Calculated properties

We ran r2SCAN ΔSCF on r2SCAN+rVV10 geometries on a surface Ga atom (bonded to 3 O, and to N of the adsorbate; 1.0 Å below the adsorbate-free surface's top heavy atom) beside reacted Ta(NMe2)5 (split into C8H24N4Ta (on Ga and O) and C2H6N (on Ga)) on clean amorphous InGaZnO4 surface (coverage 0.86 per nm²) (remark: its lab check passed, but had no case like this; one small patch, and a learned potential made the glass; its calibration, in a metal, may not carry over; other products may be lower) and found that its Ga 2p3/2 binding energy (referenced to the vacuum level of the adsorbate-free surface, calibrated to one measured line) is 1123.36 eV. We ran HSE06 ΔSCF on r2SCAN+rVV10 geometries on a surface Ga atom (bonded to 3 N, and to O of the adsorbate; 0.1 Å above the adsorbate-free surface's top heavy atom) beside reacted MeOH (split into CH3O (on Ga) and H (on N)) on bare GaN(10-10) surface (coverage 1.01 per nm²) (remark: its lab check passed, but had no case like this; its calibration, in a metal, may not carry over; other products may be lower) and found that its Ga 2p3/2 binding energy (referenced to the vacuum level of the adsorbate-free surface, calibrated to one measured line) is 1121.69 eV.